[PET-OMat-S (machine-learned potential)] BeLi2SiTe4 (I-4): C44 = 22.64 GPa, isotropic Poisson ratio (VRH) = 0.289, vL (polycrystal) = 3.473 km/s, polycrystalline shear wave velocity = 1.892 km/s, elastic Debye temperature θD = 207.2 K
[PBEsol] NbVMo2 (Fm-3m): C44 = 62.65 GPa, free-carrier plasma energy averaged over all directions = 7.917 eV, direction-averaged ρλ = 6.254 10⁻¹⁶ Ω m², isotropic Poisson ratio (VRH) = 0.343, vL (polycrystal) = 6.128 km/s, polycrystalline shear wave velocity = 2.997 km/s
[PBEsol] YPdAs (F-43m): C44 = 46.46 GPa, isotropic Poisson ratio (VRH) = 0.332, vL (polycrystal) = 4.712 km/s, polycrystalline shear wave velocity = 2.362 km/s, elastic Debye temperature θD = 286.9 K
[PET-OMAD-S (machine-learned potential)] InAlPSb (P-4m2): C44 = 34.51 GPa, isotropic Poisson ratio (VRH) = 0.297, theoretical Vickers hardness (Hv, empirical model) = 4.076 GPa, vL (polycrystal) = 4.537 km/s, polycrystalline shear wave velocity = 2.438 km/s, elastic Debye temperature θD = 270.4 K
[PBEsol] IrGe2 (Fm-3m): C44 = 28.14 GPa, isotropic Poisson ratio (VRH) = 0.423, vL (polycrystal) = 4.194 km/s, polycrystalline shear wave velocity = 1.535 km/s, elastic Debye temperature θD = 201.1 K
[rVV10] MoZrSnSe6 (R3): C44 = 10.64 GPa, isotropic Poisson ratio (VRH) = 0.279
[PBEsol] Ba2CaWO6 (I4/m): C44 = 29.85 GPa, isotropic Poisson ratio (VRH) = 0.321, vL (polycrystal) = 5.302 km/s, polycrystalline shear wave velocity = 2.720 km/s, elastic Debye temperature θD = 371.1 K
[PET-OMAD-S+D3(BJ) (machine-learned potential)] CsKRb2Te2 (P-3m1): C44 = 9.33 GPa, isotropic Poisson ratio (VRH) = 0.277, vL (polycrystal) = 2.619 km/s, polycrystalline shear wave velocity = 1.455 km/s, elastic Debye temperature θD = 143.9 K
[PET-OMat-S (machine-learned potential)] BaBi2O6 (P-31m): C44 = 24.85 GPa, highest Γ-point phonon frequency of the simulation cell = 536.0 cm^-1, isotropic Poisson ratio (VRH) = 0.315, vL (polycrystal) = 3.950 km/s, polycrystalline shear wave velocity = 2.054 km/s, elastic Debye temperature θD = 259.5 K
[MACE-MPA-0 (machine-learned potential)] Sc2ZrAlN (P4/mmm): C44 = 82.20 GPa, isotropic Poisson ratio (VRH) = 0.212, vL (polycrystal) = 7.093 km/s, polycrystalline shear wave velocity = 4.288 km/s, elastic Debye temperature θD = 546.6 K
[SevenNet-l3i5 (machine-learned potential)] Mg2ZrZn6 (P6/mmm): C44 = 15.01 GPa, isotropic Poisson ratio (VRH) = 0.370, vL (polycrystal) = 4.021 km/s, polycrystalline shear wave velocity = 1.824 km/s, elastic Debye temperature θD = 237.6 K
[PET-OMAD-S (machine-learned potential)] Cs2ZrCl6 (P-3m1): C44 = 4.38 GPa, isotropic Poisson ratio (VRH) = 0.278, vL (polycrystal) = 2.526 km/s, polycrystalline shear wave velocity = 1.402 km/s, elastic Debye temperature θD = 149.5 K
[PET-OMat-S (machine-learned potential)] BaIrRhP2 (I-4m2): C44 = 29.28 GPa, isotropic Poisson ratio (VRH) = 0.286, vL (polycrystal) = 4.218 km/s, polycrystalline shear wave velocity = 2.308 km/s, elastic Debye temperature θD = 281.3 K
[PET-OMat-S (machine-learned potential)] BeCN2 (I-4m2): C44 = 11.53 GPa, isotropic Poisson ratio (VRH) = 0.356
[MACE-MPA-0 (machine-learned potential)] LiAgSO4 (I-4): C44 = 11.14 GPa, isotropic Poisson ratio (VRH) = 0.381, vL (polycrystal) = 4.003 km/s, polycrystalline shear wave velocity = 1.758 km/s, elastic Debye temperature θD = 240.6 K
[PBEsol] IrPd3 (Pm-3m): C44 = 130.5 GPa, free-carrier plasma energy averaged over all directions = 7.790 eV, direction-averaged ρλ = 4.495 10⁻¹⁶ Ω m², isotropic Poisson ratio (VRH) = 0.326, vL (polycrystal) = 5.063 km/s, polycrystalline shear wave velocity = 2.572 km/s
[PET-OMat-S (machine-learned potential)] TlScTe2 (R3m): C44 = 18.21 GPa, isotropic Poisson ratio (VRH) = 0.271, vL (polycrystal) = 2.919 km/s, polycrystalline shear wave velocity = 1.636 km/s, elastic Debye temperature θD = 170.1 K
[PET-OMAD-S (machine-learned potential)] MgAg2GeS4 (I-4): C44 = 20.47 GPa, isotropic Poisson ratio (VRH) = 0.377, vL (polycrystal) = 4.468 km/s, polycrystalline shear wave velocity = 1.983 km/s, elastic Debye temperature θD = 238.7 K
[PET-OMAD-S (machine-learned potential)] SrMgAu2Ga2 (P-3m1): C44 = 25.02 GPa, isotropic Poisson ratio (VRH) = 0.289, vL (polycrystal) = 3.529 km/s, polycrystalline shear wave velocity = 1.921 km/s, elastic Debye temperature θD = 231.8 K
[PET-OMat-S (machine-learned potential)] Cd6S5Se (P31m): C44 = 14.94 GPa, isotropic Poisson ratio (VRH) = 0.352, vL (polycrystal) = 3.950 km/s, polycrystalline shear wave velocity = 1.886 km/s, elastic Debye temperature θD = 211.1 K
[PET-OMAD-S (machine-learned potential)] SrZnPd2Ga (I-4m2): C44 = 29.62 GPa, isotropic Poisson ratio (VRH) = 0.380, vL (polycrystal) = 3.858 km/s, polycrystalline shear wave velocity = 1.700 km/s, elastic Debye temperature θD = 212.0 K
[PET-OMat-S (machine-learned potential)] Sn3Ge3Si4 (R3m): C44 = 32.02 GPa, isotropic Poisson ratio (VRH) = 0.239, theoretical Vickers hardness (Hv, empirical model) = 5.325 GPa, vL (polycrystal) = 4.824 km/s, polycrystalline shear wave velocity = 2.826 km/s, elastic Debye temperature θD = 315.7 K
[PET-OMat-S (machine-learned potential)] Ti2GaSn (I-4m2): C44 = 49.02 GPa, isotropic Poisson ratio (VRH) = 0.274, vL (polycrystal) = 5.266 km/s, polycrystalline shear wave velocity = 2.940 km/s, elastic Debye temperature θD = 372.9 K
[PET-OMat-S (machine-learned potential)] BaRh2Cd (R-3m): C44 = 6.24 GPa, isotropic Poisson ratio (VRH) = 0.346
[SevenNet-0 (machine-learned potential)] Nb6CN2 (P-31m): C44 = 74.31 GPa, isotropic Poisson ratio (VRH) = 0.380, vL (polycrystal) = 6.621 km/s, polycrystalline shear wave velocity = 2.914 km/s, elastic Debye temperature θD = 406.2 K
[PET-MAD-S 1.6 (machine-learned potential)] SnGe7Pb4 (P3m1): C44 = 18.66 GPa, isotropic Poisson ratio (VRH) = 0.305, vL (polycrystal) = 3.364 km/s, polycrystalline shear wave velocity = 1.782 km/s, elastic Debye temperature θD = 190.5 K
[PET-OMAD-S (machine-learned potential)] Ti3NbN4 (I4/mmm): C44 = 112.3 GPa, isotropic Poisson ratio (VRH) = 0.264, vL (polycrystal) = 8.687 km/s, polycrystalline shear wave velocity = 4.917 km/s, elastic Debye temperature θD = 765.8 K
[EAM (force field)] Pt5Pd3 (R-3m): C44 = 57.43 GPa, isotropic Poisson ratio (VRH) = 0.392, vL (polycrystal) = 4.486 km/s, polycrystalline shear wave velocity = 1.895 km/s, elastic Debye temperature θD = 259.7 K
[PET-OMAD-S (machine-learned potential)] AgGaGeO4 (I-4): C44 = 24.35 GPa, isotropic Poisson ratio (VRH) = 0.369, vL (polycrystal) = 4.412 km/s, polycrystalline shear wave velocity = 2.010 km/s, elastic Debye temperature θD = 276.1 K
[PBEsol] In2Ga2AlSb5 (R3m): C44 = 22.32 GPa, isotropic Poisson ratio (VRH) = 0.281, theoretical Vickers hardness (Hv, empirical model) = 3.682 GPa, vL (polycrystal) = 3.860 km/s, polycrystalline shear wave velocity = 2.131 km/s, elastic Debye temperature θD = 224.9 K
[PBEsol+D3(BJ)] RbICl2 (P6_3/mmc): C44 = -1.69 GPa
[MACE-MPA-0 (machine-learned potential)] Hg5S4Se (R3m): C44 = 12.05 GPa, isotropic Poisson ratio (VRH) = 0.360, vL (polycrystal) = 3.007 km/s, polycrystalline shear wave velocity = 1.408 km/s, elastic Debye temperature θD = 155.6 K